First-principles data

When La<sub>2</sub>Ge<sub>2</sub>Se in R-3m, No. 166 (external pressure of 2 GPa) is calculated with r2SCAN+SOC, the calculated VBM–CBM gap is 0.00 eV.
When C11b Cr<sub>2</sub>Al in I4/mmm, No. 139 (uniaxial strain ∥ [100]: +2%) is calculated with HSE06, the calculated VBM–CBM gap is 0.00 eV.
When AlGa<sub>3</sub>S<sub>6</sub> in P1, No. 1 is calculated with B3LYP, the calculated VBM–CBM gap is 3.16 eV.
When CaZn<sub>4</sub>Se<sub>4</sub>Te in Imm2, No. 44 is calculated with HSE06, the calculated VBM–CBM gap is 2.02 eV.